First-principles data

At the r2SCAN level, Mg2PN3 (Cmc21) (+1% biaxial strain in the (100) plane) shows a static permittivity of 9.4. According to HSE06+D3(BJ), Tl2Ga2S3Te (P3m1) (at 1 GPa) has a calculated band gap of 0.71 eV.